First-principles data

We ran r²SCAN+rVV10 on the etch step (*O)(*Si)(*SiH)SiH + HCl(g) → (*O)(*SiH)SiHCl + *SiH (HCl breaking the Si-Si back bond; O inserted in one of its back bonds) on H-Si(100) surface (2×1, 1 H on each dimer atom) (1.18 nm² slab model) (remark: its k-points omit Γ, so the gap may be too wide) and found that its calculated gap between the highest occupied and lowest unoccupied levels of the thin slab before reaction, including surface states is 1.86 eV and its calculated thin-slab band gap including surface states with the products adsorbed is 1.89 eV.
When the etch step (*O)SiF3 + Cl2(g) → *OCl + SiClF3(g) (Cl2 breaking the last Si-O back bond; once the site has reacted with 1 HF) on geminal-silanol-terminated α-quartz SiO2(0001) (9.7 OH nm⁻²) (1.44 nm² slab model) is calculated with HSE06-D3(BJ)//r²SCAN+rVV10, the calculated gap between the highest occupied and lowest unoccupied levels of the thin slab before reaction, including surface states is 7.45 eV, the vacuum-aligned HOMO level of the starting slab is -9.12 eV, the slab LUMO energy vs. vacuum before the reaction step is -1.66 eV, the calculated transition-state bandgap of the thin slab with surface states is 4.49 eV, the calculated HOMO–LUMO gap of the thin slab after the step (including surface states, any gaseous product removed) is 5.60 eV and the highest occupied eigenvalue of the reacted slab, referenced to the vacuum level, with no gas-phase products present is -8.56 eV.
We ran HSE06-D3(BJ)//r²SCAN+rVV10 on the etch step (*N)2(*NH)Si(OH) + HCl(g) → (*N)2SiCl(OH)···*NH2 (HCl adding across the Si-N back bond (to *NH)) on OH/NH-terminated β-Si3N4(0001) (6.0 OH/nm², 6.0 NH/nm²) (1.50 nm² slab model) (remark: one edge is a state of the slab's back; the surface is metastable, as it has a lower form) and found that its calculated gap between the highest occupied and lowest unoccupied levels of the thin slab before reaction, including surface states is 5.02 eV, its vacuum-aligned HOMO level of the starting slab is -7.26 eV and its slab LUMO energy vs. vacuum before the reaction step is -2.24 eV.
We ran HSE06-D3(BJ)//r²SCAN+rVV10 on the etch step HBr(g) → Br (on 1 Al) + H (on 1 O) (HBr splitting its H-Br bond, starting over Al and O) on a-Al2O3 with F at an areal density of 7.2 × 10¹⁴ cm⁻² (1.11 nm² slab model) (remark: one patch of a glass that a learned potential made; the surface is metastable, as it has a lower form) and found that its calculated gap between the highest occupied and lowest unoccupied levels of the thin slab before reaction, including surface states is 5.53 eV, its vacuum-aligned HOMO level of the starting slab is -9.28 eV, its slab LUMO energy vs. vacuum before the reaction step is -3.74 eV and its calculated transition-state bandgap of the thin slab with surface states is 5.31 eV.
When the etch step PF3(g) → F (on 1 Zr) + PF2 (on 1 O and 2 Zr) (PF3 breaking its P-F bond) on monoclinic ZrO2 (-111) surface without adsorbates (1.33 nm² slab model) is calculated with r²SCAN+rVV10, the calculated gap between the highest occupied and lowest unoccupied levels of the thin slab before reaction, including surface states is 4.16 eV and the calculated thin-slab band gap including surface states with the products adsorbed is 4.11 eV.
We ran r²SCAN+rVV10 on the etch step *TiF2 + *O + HF(g) + HF(g) → *TiF2-F + *O-H + HF(g) (HF splitting its H-F bond over TiF2 and O, with a second HF as the proton's relay) on fluorinated anatase TiO2(101), with 5.2 terminal F and 5.2 bridging F per nm² (1.16 nm² slab model) and found that its calculated gap between the highest occupied and lowest unoccupied levels of the thin slab before reaction, including surface states is 2.93 eV, its calculated transition-state bandgap of the thin slab with surface states is 2.93 eV and its calculated HOMO–LUMO gap of the thin slab after the step (including surface states, any gaseous product removed) is 2.93 eV.
When the etch step H(g) → H (on the site's neighbour Si), with the surface's Ge-Si parted (the first reaction of H• near the Si-Si back bond of (*GeF)(*Si)2SiF) on (2×1)-reconstructed Si0.5Ge0.5(100) surface with each dimer atom terminated by one fluorine atom (at a site with one Si that starts bonded to Si at 2.35, Ge at 2.40, Ge at 2.40 and Ge at 2.40 Å, 1.22 nm² cell) is calculated with HSE06-D3(BJ)//r²SCAN+rVV10 (remark: its k-points omit Γ, so the gap may be too wide; one random arrangement of the alloy), the calculated gap between the highest occupied and lowest unoccupied levels of the thin slab before reaction, including surface states is 1.82 eV, the vacuum-aligned HOMO level of the starting slab is -7.38 eV, the slab LUMO energy vs. vacuum before the reaction step is -5.55 eV and the calculated thin-slab band gap including surface states with the products adsorbed is 0.81 eV.
We ran r²SCAN+rVV10 on the etch step (*C)2SiH2 + H(g) → (*C)SiH3 + *C• (H• breaking the Si-C back bond, from the Si side; once the site has reacted with 1 H2) on 4H-SiC(0001), with one H on each top Si atom (0.98 nm² cell) (remark: on the hexagonally stacked one of this polytype's two terraces) and found that its calculated gap between the highest occupied and lowest unoccupied levels of the thin slab before reaction, including surface states is 2.79 eV.